First-principles data

* ReCuAl2(111) slab (space group P4/mmm): DFT-r2SCAN work function 4.81 eV
* ThAsS(001) slab (space group P4/nmm): r²SCAN+rVV10 work function 3.44 eV
* Ba2ScIrO6(110) slab (space group Fm-3m): DFT-r2SCAN work function 4.33 eV
* Co3Ge3Si4(110) slab (space group Im-3m), NSP calculation: DFT-r2SCAN work function 4.58 eV